Computed values

gas-phase reaction AlH2Br → AlH + HBr; ωB97M-V//PBE0-D3(BJ) (remark: not checked against measurements); ΔH_298K for the reaction: 269.1 kJ mol⁻¹; G(products) − G(reactants) at 298 K and 1 bar: 233 kJ mol⁻¹; G(products) − G(reactants) at 500 K and 1 bar: 208 kJ mol⁻¹; G(products) − G(reactants) at 700 K and 1 bar: 184 kJ mol⁻¹
the gas-phase insertion TaI5 + SiH2 → Ta(SiH2I)I4; r2SCAN-D4//ωB97X-D3(BJ) (remark: the same calculation in ωB97M-V missed its lab check on transition metals' reaction enthalpies; the bond is only partly broken in the product); 298 K reaction enthalpy: -233.1 kJ mol⁻¹
gas-phase oxidative addition of HCl to Rh(CH2CHCH2)(CO)2 to form RhH(CH2CHCH2)Cl(CO)2; r2SCAN-D4//ωB97X-D3(BJ) (remark: the same calculation in ωB97M-V missed its lab check on transition metals' reaction enthalpies; the path may end in a higher isomer of the product); 298 K reaction enthalpy: -30.1 kJ mol⁻¹
gas-phase reaction SiBr4 → SiBr3 + Br; r2SCAN+rVV10//PBE0-D3(BJ); ΔH_298K of reaction: 355.4 kJ mol⁻¹
the gas-phase reaction Ti(NMe2)3(NEt2) → TiH(NMe2)3 + EtN=CHMe; ωB97M(2)//PBE0-D3(BJ) (remark: not checked against measurements); ΔH_298K for the reaction: 170.0 kJ mol⁻¹
the gas-phase reaction BH3 → BH2 + H; PBE0-D3(BJ) (remark: not checked against measurements); ΔH_298K of reaction: 423.9 kJ mol⁻¹; ΔS at 298 K and 1 bar: 120 J/(mol K)
gas-phase reaction Ru(C2H5)Cp(CO) + B(OH)(OSiH3)2 → RuH(OB(OSiH3)2)(C2H5)Cp(CO), second reactant: a molecular model of boron's hydroxyl; surface modeled: silica; PW6B95-D3(BJ)//ωB97X-D3(BJ) (remark: not checked against measurements; a species has a lower, rearranged form); 298 K reaction enthalpy: 38.5 kJ mol⁻¹
gas-phase reaction Sc(Me-amd)3 → Sc(CH3NC(CH2)NCH3)(Me-amd) + HMe-amd, HMe-amd: N,N'-dimethylacetamidine, Me-amd: N,N'-dimethylacetamidinate; r2SCAN-D4//PBE0-D3(BJ) (remark: not checked against measurements); ΔH_298K of reaction: 263.7 kJ mol⁻¹